Simulation summary

With r2SCAN+rVV10, we obtain for PdSe2Br6 (space group P-1, no. 2) a net magnetization of 0.0 μ_B/atom. Calculations on SbTeI (antimony telluride iodide) (space group C2/m, no. 12) with r2SCAN+rVV10 yield a net magnetization of 0.0 μ_B/atom. Calculations on OsCaNa2H6 (space group R-3, no. 148) with DFT-r2SCAN yield a net magnetization of 0.0 μ_B/atom. With DFT-r2SCAN, we obtain for PdLaSb (space group F-43m, no. 216) a net magnetization of 0.0 μ_B/atom. Calculations on Zr4H15 (space group I-43d) with DFT-r2SCAN yield a net magnetization of 0.0 μ_B/atom. Calculations on BaNH (barium imide) (space group I4mm, no. 107) with DFT-r2SCAN yield a net magnetization of 0.0 μ_B/atom. With r2SCAN+rVV10, we obtain for Na2GeTe3 (space group Cmc21) a net magnetization of 0.0 μ_B/atom. With DFT-r2SCAN, we obtain for Rh6HfSi4 (space group P-6m2, no. 187) a net magnetization of 0.0 μ_B/atom.